Computed values

- ScGaN2 (space group P-3m1, No. 164): PBEsol orientationally averaged effective hole mass (harmonic average) 0.545 m0, median optical transition energy 5.081 eV
- YInPt2O7 (space group Imma, No. 74): LDA orientationally averaged effective hole mass (harmonic average) 1.459 m0
- HgPbZn2S3Se (space group Cm): r2SCAN orientationally averaged effective hole mass (harmonic average) 0.522 m0
- MgGaScSe2STe (space group P1, No. 1): r2SCAN orientationally averaged effective hole mass (harmonic average) 1.058 m0
- NiTa2Cl12 (space group P-1, No. 2), -1.2% uniaxial strain along [100]: HSE06 (remark: doubtful) orientationally averaged effective hole mass (harmonic average) 1.285 m0
- C20H17ClN2O4 (space group P1, No. 1), at 4 GPa: rVV10 (remark: doubtful) orientationally averaged effective hole mass (harmonic average) 2.388 m0
- MnGeF6 (space group P-1, No. 2): HSE06 (remark: doubtful) orientationally averaged effective hole mass (harmonic average) 2.785 m0
- Ba2SnTe3 (space group C2/c, No. 15): AM05 (remark: doubtful) orientationally averaged effective hole mass (harmonic average) 1.302 m0
- C4H5I3O3 (space group P-1, No. 2), at 6 GPa: PBEsol+D3(BJ) (remark: doubtful) orientationally averaged effective hole mass (harmonic average) 0.851 m0
- C14H4I6N4 (space group P-1, No. 2): r²SCAN+D3(BJ) (remark: doubtful) orientationally averaged effective hole mass (harmonic average) 2.796 m0
- AgCuAl2S4 (space group I-42m, No. 121): SCAN orientationally averaged effective hole mass (harmonic average) 0.742 m0
- hexagonal strontium nickelate, at 9 GPa: rev-vdW-DF2 orientationally averaged effective hole mass (harmonic average) 3.202 m0
- tantalum pentoxide (space group C2/m, No. 12), -1.5% biaxial strain in the (010) plane: r2SCAN orientationally averaged effective hole mass (harmonic average) 1.263 m0, E(ε) − E(0) 4.064 meV/atom, average in-plane stress (tensile positive) -2.212 GPa
- Ga3AlBN5 (space group R3m, No. 160): r2SCAN orientationally averaged effective hole mass (harmonic average) 0.581 m0
- LiSr2AuO4 (space group P4/mmm, No. 123), +2% biaxial strain in the (001) plane: WC orientationally averaged effective hole mass (harmonic average) 1.325 m0
- Sr6AsP2At3 (space group C2/m, No. 12), +1% uniaxial strain along [100]: PBEsol (remark: doubtful) orientationally averaged effective hole mass (harmonic average) 0.597 m0
- SnPbGe4Si10 (space group Amm2), -0.75% biaxial strain in the (010) plane: PBEsol (remark: doubtful: the gap is so narrow that the bands may be inverted) orientationally averaged effective hole mass (harmonic average) 0.158 m0
- 8H-ZnS (space group P63mc), +1.2% biaxial strain in the (11-20) plane: N12 orientationally averaged effective hole mass (harmonic average) 0.499 m0 [measured: unstrained ZnS (phase not stated): hole mass 0.57 m_e (weighted average)]
- C12H30I4N2 (space group C2/m, No. 12), at 1.5 GPa: WC (remark: doubtful) orientationally averaged effective hole mass (harmonic average) 5.309 m0
- KLaSn2O6 (space group P4/mmm), +2.4% uniaxial strain along [100], other dimensions held: vdW-DF-cx (remark: doubtful) orientationally averaged effective hole mass (harmonic average) 1.880 m0
- AlZn2SbO6 (space group R3, No. 146): r2SCAN orientationally averaged effective hole mass (harmonic average) 2.465 m0
- LaTlS2 (space group R-3m, No. 166): r2SCAN orientationally averaged effective hole mass (harmonic average) 0.435 m0, Hill shear modulus 22.63 GPa, polycrystalline Young's modulus (Hill) 57.95 GPa, C11 81.62 GPa, C12 27.74 GPa
- Sn2MgO3 (space group Pmn21, No. 31), +2% biaxial strain in the (001) plane: LAK orientationally averaged effective hole mass (harmonic average) 0.644 m0, median optical transition energy 4.507 eV
- Y2Zr2S7 (space group C2/m): optPBE-vdW orientationally averaged effective hole mass (harmonic average) 0.701 m0
- Pb4SnSTe4 (space group I4mm): r²SCAN+rVV10 (remark: doubtful: the gap is so narrow that the bands may be inverted) orientationally averaged effective hole mass (harmonic average) 0.144 m0
- C4H6N2Se3 (space group P21/c, No. 14): rVV10 (remark: doubtful) orientationally averaged effective hole mass (harmonic average) 3.289 m0
- Ba2Sc2O5 (space group P4/mmm, No. 123): LDA (remark: doubtful) orientationally averaged effective hole mass (harmonic average) 1.090 m0
- CuCdGaS3 (space group Cc, No. 9), P1 order with 71% unlike pairs: r2SCAN (remark: doubtful) orientationally averaged effective hole mass (harmonic average) 0.413 m0
- Cd3MgS2Te2 (space group Pmm2, No. 25), +0.8% biaxial strain in the (100) plane: BLYP+D3 orientationally averaged effective hole mass (harmonic average) 0.284 m0, E(ε) − E(0) 0.806 meV/atom, average in-plane stress (tensile positive) 0.558 GPa
- CaAg2S2 (space group P-3m1, No. 164), at 5 GPa: WC+SOC orientationally averaged effective hole mass (harmonic average) 0.367 m0
- CaK2Se2 (space group P-3m1, No. 164), +1.6% biaxial strain in the (10-10) plane, other dimensions held: MS0 (remark: doubtful) orientationally averaged effective hole mass (harmonic average) 2.542 m0
- Hf2N2Se (space group P63/mmc): r2SCAN orientationally averaged effective hole mass (harmonic average) 0.415 m0